- interstitial H near the interfaces of the ZrO2/SiO2 stack on Si(001), 0.7 Å into the amorphous SiO2 from interface 1, the upper (001) face of Si against SiO2, bonded to 2 Si at charge +1, bonded to 1 Zr at charge -1: r2SCAN (remark: one site in one model; one charge is only metastable; its depth differs with its charge; the same calculation in HSE06 missed its lab check) E(+1/-1) − EV, with EV of Si -0.12 eV